Simulation summary

a-InGaZnO4 model prepared by cooling at 270 K/ps, In atom (bonded to 6 O; 3.91 Å from the defect) at interstitial H (charge -1; as H on metal; nearest metals In at 1.8 Å, Zn at 2.1 Å, In at 2.8 Å, Ga at 3.1 Å and Zn at 3.3 Å); LAK on r2SCAN geometries (remark: such values missed their lab check, which had only other elements; a learned potential made the glass; usually not the lowest form at this charge; includes a lasting rearrangement of the glass); quadrupole coupling C_Q of ¹¹⁵In: -236 MHz